Crystal, Space group, Functional, Magnetization M [μB per atom]
CuPN2, I-42d, r2SCANh, 0.00